First-principles data

Fr4CoO4 (C2/m, #12) / r2SCAN+U+rVV10 / net magnetic moment μ: 0.00 μB per atom
V3Ga (Cmcm, #63) / DFT (r2SCAN) / net magnetic moment μ: 0.00 μB per atom
NaLiMnSe3 (P21/m, #11) / DFT (r2SCAN) / net magnetic moment μ: 0.50 μB per atom
Ag3MnCl2F6 (C2/m, #12) / r2SCAN+U / net magnetic moment μ: 0.00 μB per atom
CoInGaO4 (Imma, #74) / r2SCAN+U / net magnetic moment μ: 0.00 μB per atom
V5RhPt4 (P4/mmm, #123) / DFT (r2SCAN) / net magnetic moment μ: 0.00 μB per atom
Ni7Ga (Fm-3m, #225) / DFT (r2SCAN) / net magnetic moment μ: 0.51 μB per atom
Sr3CrSn2O9 (C2/m) / r2SCAN+U / net magnetic moment μ: 0.00 μB per atom